DFT results

crystal, symmetry, system, theory, remark, result
ZnAl4As4Se, R3m, conduction electrons, HSE06 with spin–orbit coupling, -, Seebeck coefficient at 600 K and a carrier concentration of 1e+18 cm⁻³ -561 μV/K; Seebeck coefficient at 600 K and a carrier concentration of 1e+19 cm⁻³ -364 μV/K; Seebeck coefficient at 600 K and a carrier concentration of 1e+20 cm⁻³ -178 μV/K; Seebeck coefficient at 600 K and a carrier concentration of 1e+21 cm⁻³ -47 μV/K
MnTi2F9, C2/m, -, r²SCAN+U, has imaginary modes, largest imaginary phonon frequency -177 cm-1
Cr5Ge3, I4/mcm, at 300 K, r2SCAN meta-GGA, -, phonon frequency below which 50% of the heat is carried 73 cm-1; phonon frequency below which 90% of the heat is carried 189 cm-1
LaMg2NbN4, Pmn2_1, conduction electrons, r²SCAN with spin–orbit coupling, -, Seebeck coefficient at 300 K and a carrier concentration of 1e+18 cm⁻³ -454 μV/K; Seebeck coefficient at 300 K and a carrier concentration of 1e+19 cm⁻³ -259 μV/K; Seebeck coefficient at 300 K and a carrier concentration of 1e+20 cm⁻³ -94 μV/K; Seebeck coefficient at 300 K and a carrier concentration of 1e+21 cm⁻³ -50 μV/K
CsCl-type YTl, Pm-3m, -, PBEsol with spin–orbit coupling, -, critical temperature for superconductivity with Coulomb parameter μ* = 0.10 0.00 K; critical temperature for superconductivity with Coulomb parameter μ* = 0.16 0.00 K
Zn2TeS, P-4m2, -, r2SCAN meta-GGA, signs depend on the cell's orientation, piezo coefficient d15 -0.7 pC/N; piezo coefficient d31 -0.6 pC/N
Cd2V2O7, C2/m, conduction electrons, r²SCAN with spin–orbit coupling, -, peak τ-scaled power factor σS²/τ at 300 K 12 ×10¹⁰ W/(m K² s); peak τ-scaled power factor σS²/τ at 600 K 27 ×10¹⁰ W/(m K² s); peak τ-scaled power factor σS²/τ at 900 K 32 ×10¹⁰ W/(m K² s)
CuIn3Sb2Te2, P-4m2, -, r²SCAN+rVV10, without LO-TO splitting, highest phonon wavenumber at q = 0 (without LO–TO splitting) 187 cm-1
PtAs2, Pa-3, -, r2SCAN meta-GGA, -, per-axis rms displacement of Pt atoms from equilibrium at 298 K 0.053 Å; per-axis rms displacement of As atoms from equilibrium at 298 K 0.059 Å
Ni2Zn3Si, Fd-3m, -, r2SCAN meta-GGA, -, zero-point lattice expansion ΔV/V 0.60 % of volume; equilibrium volume at 300 K 12.56 Å³/atom; density ρ at T = 300 K 7.53 g/cm^3; B_static 152 GPa; bulk modulus at 0 K 148 GPa; bulk modulus at 300 K 143 GPa
BaSrVS4, P2_1/m, -, r²SCAN+U+rVV10 and HSE06, -, high-frequency dielectric constant 5.17; optical index n 2.27; birefringence δ 0.189; electronic zero-frequency reflectivity R(0) 0.151; electronic polarizability 25.3 Å³ per formula unit; wavenumber of the highest-lying longitudinal polar phonon 500 cm-1
Sr2ScAlSe5, Cmc2_1, -, r²SCAN+rVV10 and r²SCAN, -, strongest infrared line wavenumber 179 cm-1; infrared intensity I_IR of the strongest IR-active phonon 709 km/mol; total infrared intensity 2859 km/mol; wavenumber of the highest-lying longitudinal polar phonon 431 cm-1